Calculated properties

| crystal | case | functional | remark | result |
|---|---|---|---|---|
| gaseous SbH2(vinyl)⁺ | doublet, rearranged, cation of: dihydrido(vinyl)antimony | ωB97X-D3(BJ) | - | ZPE 1.638 eV; lowest harmonic vibrational wavenumber 200 cm^-1; highest normal-mode frequency (harmonic) 3267 cm^-1 |
| gaseous TiCl(OMe)2⁺ | singlet, cation of: chlorodimethoxotitanium | ωB97X-D3(BJ) | - | ZPE 2.344 eV |
| gaseous SiHMe2⁺ | singlet, cation of: hydridodimethylsilicon | ωB97X-D3(BJ) | - | ZPE 2.199 eV |
| gaseous C5Me5H⁺ | doublet, cation of: pentamethylcyclopentadiene | ωB97X-D3(BJ) | - | ZPE 6.342 eV |
| gaseous HfCl4(PMe3)⁻ | doublet, anion of: tetrachloro(trimethylphosphine)hafnium | ωB97X-D3(BJ) | - | ZPE 3.247 eV |
| gaseous SnCl3⁺ | singlet, cation of: tin trichloride | ωB97X-D3(BJ) | - | ZPE 0.105 eV |
| gaseous AcOH⁺ | doublet, cation of: acetic acid | ωB97X-D3(BJ) | - | ZPE 1.644 eV; lowest harmonic vibrational wavenumber 114 cm^-1; highest normal-mode frequency (harmonic) 3678 cm^-1 |
| gaseous AlMe(OEt)⁻ | singlet, anion of: ethoxo(methyl)aluminium | ωB97X-D3(BJ) | - | ZPE 2.830 eV |
| gaseous MoCpF2 | name: (cyclopentadienyl)difluoromolybdenum | ωB97X-D3(BJ) | a ground state's spin is unsure | ZPE 2.470 eV |
| gaseous Si(SiH3)Cl | name: chloro(silyl)silicon | ωB97X-D3(BJ) | - | ZPE 0.715 eV; lowest harmonic vibrational wavenumber 88 cm^-1; highest normal-mode frequency (harmonic) 2237 cm^-1 |
| gaseous MoCl4(OtBu) | name: (tert-butoxo)tetrachloromolybdenum | ωB97X-D3(BJ) | - | ZPE 3.599 eV |
| gaseous As4⁻ | doublet, anion of: tetraarsenic | ωB97X-D3(BJ) | - | ZPE 0.095 eV |
| gaseous Ru(cod)⁺ | doublet, cation of: (1,5-cyclooctadiene)ruthenium | ωB97X-D3(BJ) | - | ZPE 5.026 eV |
| gaseous ReBr4⁺ | triplet, cation of: rhenium tetrabromide | ωB97X-D3(BJ) | - | ZPE 0.103 eV; lowest harmonic vibrational wavenumber 69 cm^-1; highest normal-mode frequency (harmonic) 337 cm^-1 |
| gaseous ZrCp2Me | name: bis(cyclopentadienyl)(methyl)zirconium | ωB97X-D3(BJ) | - | ZPE 5.552 eV |
| gaseous (CF3)2C=CH2⁻ | doublet, anion of: hexafluoroisobutene | ωB97X-D3(BJ) | - | ZPE 1.544 eV |